formula & space group & theory & result \\
\hline
Sr2Sn3Ge & Pmm2 & r2SCAN & Sr 4d contribution to N(EF) in states per eV per Sr atom 0.24; Sn 5s contribution to N(EF) in states per eV per Sn atom 0.065; Sn 5p contribution to N(EF) in states per eV per Sn atom 0.28; Ge 4s contribution to N(EF) in states per eV per Ge atom 0.079; Ge 4p contribution to N(EF) in states per eV per Ge atom 0.27 \\
GaMoF6 & R-3 & r2SCAN+U & Ga 4s orbital occupancy per atom 0.4; barycentre of the filled part of the Ga 4s band referenced to the valence band edge Ev -7.88 eV; Ga 4p orbital occupancy per atom 0.5; barycentre of the filled part of the Ga 4p band referenced to the valence band edge Ev -5.86 eV; Mo 4d orbital occupancy per atom 3.8; barycentre of the filled part of the Mo 4d band referenced to the valence band edge Ev -2.19 eV \\
Li₃(SO₃)(OH) & P2₁/m, monoclinic & r2SCAN+rVV10 shifted to the HSE06 gap & n(589 nm, E ⊥ ab) 1.57; n (E ∥ b, λ = 589 nm) 1.64; na(589 nm) 1.65 \\
CaYNi₂ & R3m, rhombohedral & r2SCAN+rVV10 & Ca 3d contribution to N(EF) in states per eV per Ca atom 0.34; Y 4d contribution to N(EF) in states per eV per Y atom 0.60; Ni 3d contribution to N(EF) in states per eV per Ni atom 0.39 \\
RbHClF & Ima2 & HSE06 & computed band gap Eg 6.41 eV \\
CaLaP & I4/mmm, tetragonal & r2SCAN+rVV10 & average atomic basin volume of calcium from Bader analysis 15.1 Å³; average atomic basin volume of lanthanum from Bader analysis 27.5 Å³; average atomic basin volume of phosphorus from Bader analysis 33.3 Å³ \\
La₂NiRh₄Ge₃ & P-4m2, tetragonal & r2SCAN & main component Vzz of the EFG tensor at La 1.56 ×10²¹ V/m²; lanthanum electric field gradient (EFG) asymmetry parameter 0.37; absolute value of the nuclear quadrupole coupling constant of lanthanum 7.75 MHz; La NQR frequency ν_NQR (highest line) 1.64 MHz; main component Vzz of the EFG tensor at Ni 0.26 ×10²¹ V/m²; nickel electric field gradient (EFG) asymmetry parameter 0.00 \\
IrPdGe₂ & Pmc2₁, orthorhombic & r2SCAN & worst-axis resistivity scaling figure of merit ρ0 × λ 52.9 ×10⁻¹⁶ Ω m² \\
CaGa₂SiO₆ & C2/c, monoclinic & r2SCAN shifted to the HSE06 gap & RI (589 nm, ⊥ bc plane) 1.69; n (E ∥ b, λ = 589 nm) 1.70; index of refraction for c-polarized light (589 nm) 1.76 \\
RhPSe & Pmn2₁, orthorhombic & r2SCAN & hole eff. mass (b direction) 0.29 m_0; a-axis hole mass mh,a 0.31 m_0; hole effective mass along the c axis 0.70 m_0 \\
Ag₂CuPdBr₆ & P1, triclinic & r2SCAN+rVV10 & hole effective mass along a direction 7° from [1−11] 2.1 m_0; hole effective mass along a direction 18° from [1−1−1] 5.9 m_0; hole effective mass at 27 degrees from the crystallographic a direction 10 m_0 \\
Mn₃Fe₂O₈ & C2/m, monoclinic & r2SCAN+U & formation energy from the elements -1.78 eV per atom \\